Simulation summary

r2SCAN gives YSc3Zn8 (P3m1) a free-carrier plasma energy without interband screening of 3.12 eV, a lowest principal unscreened plasma frequency of 2.58 eV, an energy of the lowest plasmon mode of 13.32 eV, a −Re(ε)/Im(ε) at a wavelength of 633 nm of 0.41, an absorptance averaged over the solar spectrum in the opaque limit of 38 % and a luminous transmittance T_lum for a 10 nm thin film of 33 %.
r2SCAN predicts that cubic GaMoRu2 (No. 225) has a free-carrier plasma energy without interband screening of 2.54 eV, an energy of the lowest plasmon mode of 15.83 eV, an absorptance averaged over the solar spectrum in the opaque limit of 42 %, a luminous transmittance T_lum for a 10 nm thin film of 10 % and an average imaginary part of the interband relative permittivity (800–2500 nm) of 28.